We ran transition-state theory on r²SCAN+rVV10 on the reaction Ru(cymene)(chd) → Ru(cymene)* + chd (Ru(cymene)(chd) = (1,3-cyclohexadiene)(p-cymene)ruthenium) on amorphous Si3N4 surface with 4.3 NH2 nm⁻² and 4.3 NH nm⁻² (1.16 nm² cell, gas at 10 Pa) (remark: this method missed its lab check on sticking probabilities; a lower path may exist; its edge-sharing tetrahedra may be unusually reactive; one patch of a glass that a learned potential made; the slab has a lower form) and found that its log10 of the net rate per site in s⁻¹, ignoring competing reactions (150 °C) is -26.4, its log10 of the net rate per site in s⁻¹, ignoring competing reactions (250 °C) is -21.7, its log10 of the net rate per site in s⁻¹, ignoring competing reactions (350 °C) is -18.6 and its log10 of the net rate per site in s⁻¹, ignoring competing reactions (450 °C) is -16.2.